Calculated properties

hexagonal B2Re was studied in DFT-LDA, where its density of electronic states g(E) within roughly 0.4 eV on either side of the Fermi level equals 0.222 states/eV per atom. Within GGA-PBEsol, O3PbRu (I4/mcm) is found to have a density of electronic states g(E) within roughly 0.4 eV on either side of the Fermi level of 0.620 states/eV per atom, a spin polarization near EF of -22.81 % and a largest atomic spin magnetic moment of 0.694 μB. Within rev-vdW-DF2, a neutral Fe vacancy in tetragonal FeTe (P4/nmm) (supercell size: 32 atoms) is found to have a density of electronic states g(E) within roughly 0.4 eV on either side of the Fermi level of 0.811 states/eV per atom, a spin polarization near EF of -0.74 %, a total spin magnetic moment of the cell of 27 μB and a largest atomic spin magnetic moment of 2.120 μB. YFePt4 (P-6m2) was studied in DFT-LDA, where its density of electronic states g(E) within roughly 0.4 eV on either side of the Fermi level equals 0.996 states/eV per atom, its spin polarization near EF equals -28.29 % and its largest atomic spin magnetic moment equals 2.456 μB. Within GGA-PBEsol, a P-on-As substitution in AgAs2NiSr (I-4m2) (10% P doping, +2% biaxial strain in the (001) plane) is found to have a density of electronic states g(E) within roughly 0.4 eV on either side of the Fermi level of 0.387 states/eV per atom. NNb2Si (Amm2) was studied in optB88-vdW, where its density of electronic states g(E) within roughly 0.4 eV on either side of the Fermi level equals 0.481 states/eV per atom. Within DFT-LDA, a Sn-on-Si substitution (next to 5 Si, 1 Ta and 4 W) in Si8TaW3 (Cmmm) (site fraction 1/24) is found to have a density of electronic states g(E) within roughly 0.4 eV on either side of the Fermi level of 0.236 states/eV per atom. Within GGA-PBEsol, an As-on-P substitution (next to 1 Mo, 4 Ta and 1 W) in MoP4Ta2W (Amm2) (site fraction 1/12) is found to have a density of electronic states g(E) within roughly 0.4 eV on either side of the Fermi level of 0.337 states/eV per atom. Within r2SCAN meta-GGA, As2GaIn3Sb2 (Pm) is found to have a density of electronic states g(E) within roughly 0.4 eV on either side of the Fermi level of 0.363 states/eV per atom. A neutral Si antisite on the Mo site in ordered W0.5Mo0.5Si2 (P4/mmm) (supercell size: 24 atoms) was studied in GGA-PBE, where its density of electronic states g(E) within roughly 0.4 eV on either side of the Fermi level equals 0.282 states/eV per atom. Within SCAN, Mn2PtNi9 (Cmmm) is found to have a density of electronic states g(E) within roughly 0.4 eV on either side of the Fermi level of 0.783 states/eV per atom, a spin polarization near EF of -49.03 % and a largest atomic spin magnetic moment of 3.642 μB. Within GGA-PBE, α-SiZr is found to have a density of electronic states g(E) within roughly 0.4 eV on either side of the Fermi level of 0.301 states/eV per atom. A Hf-on-Nb substitution (site 5 of 6) in C2N2Nb3Ti (P3m1) (x_Hf = 5.56%) was studied in GGA-PBE, where its density of electronic states g(E) within roughly 0.4 eV on either side of the Fermi level equals 0.543 states/eV per atom. Within GGA-PBEsol, As substituting for C (site 2 of 6) in NbSiC2 (P3m1) (1 in 18) is found to have a density of electronic states g(E) within roughly 0.4 eV on either side of the Fermi level of 0.384 states/eV per atom. A Bi-on-Se substitution in a sheet of NbSSe (site fraction 1/12) was studied in GFN1-xTB (tight binding) (remark: doubtful: the average over energy may be far from the value at the Fermi level itself, and can even change the other way), where its density of electronic states g(E) within roughly 0.4 eV on either side of the Fermi level equals 0.940 states/eV per atom. A neutral Si vacancy (site 3 of 3) in C3GeSi3Sn (P3m1) (supercell size: 32 atoms) was studied in optB86b-vdW, where its density of electronic states g(E) within roughly 0.4 eV on either side of the Fermi level equals 0.171 states/eV per atom. WMo3Te8 (Pm) was studied in rev-vdW-DF2, where its density of electronic states g(E) within roughly 0.4 eV on either side of the Fermi level equals 0.347 states/eV per atom. Within rSCAN, O9ReW2 (Cmmm) is found to have a density of electronic states g(E) within roughly 0.4 eV on either side of the Fermi level of 0.130 states/eV per atom. Within DFT-LDA, a neutral Se-on-S antisite in TiMoS2Se2 (P-6m2) (24-atom cell) is found to have a density of electronic states g(E) within roughly 0.4 eV on either side of the Fermi level of 0.383 states/eV per atom. S7SeTaW3 (P3m1) was studied in PBE+D3(BJ), where its density of electronic states g(E) within roughly 0.4 eV on either side of the Fermi level equals 0.177 states/eV per atom. beta-AgMgSb was studied in GGA-PBE, where its density of electronic states g(E) within roughly 0.4 eV on either side of the Fermi level equals 0.314 states/eV per atom. Within rSCAN, an Ag-on-Ir substitution in IrRh2Sn (I4/mmm) (site fraction 1/8) is found to have a density of electronic states g(E) within roughly 0.4 eV on either side of the Fermi level of 0.779 states/eV per atom. MoS4Zr (Pmma) was studied in rSCAN, where its density of electronic states g(E) within roughly 0.4 eV on either side of the Fermi level equals 0.502 states/eV per atom. Within GGA-PBEsol, a neutral Hg interstitial in Hg2K (Imma) (supercell size: 24 atoms) is found to have a density of electronic states g(E) within roughly 0.4 eV on either side of the Fermi level of 0.451 states/eV per atom. Within AM05, neutral C at an interstitial site in alpha-Al (supercell size: 27 atoms) is found to have a density of electronic states g(E) within roughly 0.4 eV on either side of the Fermi level of 0.399 states/eV per atom. Within r2SCAN meta-GGA, LaLiP2Sn (Pmmm) is found to have a density of electronic states g(E) within roughly 0.4 eV on either side of the Fermi level of 0.301 states/eV per atom. Within AM05, a neutral Ti-on-Ta antisite in TiTaC2 (R-3m) (28-atom cell) is found to have a density of electronic states g(E) within roughly 0.4 eV on either side of the Fermi level of 0.283 states/eV per atom. Within GGA-PBEsol, a neutral Cu vacancy (16-fold site) in Cu5Lu (I-4m2) (biaxial ε∥ = -2% on (001), 24 atoms/cell) is found to have a density of electronic states g(E) within roughly 0.4 eV on either side of the Fermi level of 0.458 states/eV per atom. Within GGA-PBE, a neutral Nb vacancy in NbSe4W (P-6m2) (supercell size: 24 atoms) is found to have a density of electronic states g(E) within roughly 0.4 eV on either side of the Fermi level of 0.279 states/eV per atom. C4GeSi3Sn2 (Cm) was studied in GGA-PBEsol (remark: doubtful), where its density of electronic states g(E) within roughly 0.4 eV on either side of the Fermi level equals 0.171 states/eV per atom. GePdPtSi (Pmn21) was studied in GGA-PBE, where its density of electronic states g(E) within roughly 0.4 eV on either side of the Fermi level equals 0.258 states/eV per atom. Within LAK, Sr2NbTiO6 (P4/mmm) is found to have a density of electronic states g(E) within roughly 0.4 eV on either side of the Fermi level of 0.219 states/eV per atom.